Calculated properties

1. hydroxylated monoclinic HfO2(-111), 2.3 terminal and 2.3 bridging OH groups per square nanometre, recoil ejection of OH from the surface, single trajectory, recoil energy 8.009 eV, whole OH group kicked along the outward surface normal, 2 O–Hf bonds to the surface, group's O atom 1.22 Å below the topmost atom, 1.31 nm² cell, 0 K: r²SCAN molecular dynamics attractive force drawing OH back to the surface after 64.92 fs 0.35 eV/Å